compound & case & theory & remark & ⁶⁷Zn quadrupolar coupling constant C_Q [MHz] \\
\hline
amorphous Ga-Zn oxide (Ga:Zn = 1:5) & Zn atom (bonded to 4 O at 1.90 to 2.20 Å), defect-free, quenched sample 7 & HSE06 on r2SCAN geometries & such values missed their lab check; a learned potential made the glass & -34.7 \\
a-InZnO (In:Zn = 1:3) & Zn atom (bonded to 4 O; 3.54 Å from the defect) at an O vacancy holding one H (charge -1; as H on metal; the missing O was bonded to 1 In and 3 Zn; nearest metals Zn at 1.3 Å, In at 2.0 Å, Zn at 2.1 Å, Zn at 2.3 Å and Zn at 3.1 Å) & HSE06 on r2SCAN geometries & such values missed their lab check; a learned potential made the glass; it may ionize in a larger cell; metals trap two of the electrons, and in HSE06 such forms are almost never as stable as charge +1 & 17.6 \\
amorphous In-Zn oxide (In:Zn = 1:2) & Zn atom (bonded to 4 O; 2.46 Å from the defect) at an O vacancy holding two H (charge +2; as one H on metal and a hydroxyl; the missing O was bonded to 2 In and 1 Zn; nearest metals Zn at 1.9 Å, In at 2.0 Å, In at 2.0 Å, In at 3.2 Å and Zn at 3.9 Å) & HSE06 on r2SCAN geometries & such values missed their lab check; a learned potential made the glass & -23.4 \\
amorphous In-Ga-Zn-O (In:Ga:Zn = 2:1:3) & Zn atom (bonded to 4 O at 1.90 to 2.03 Å), defect-free, quenched sample 5 & HSE06 on r2SCAN geometries & such values missed their lab check; a learned potential made the glass & 12.6 \\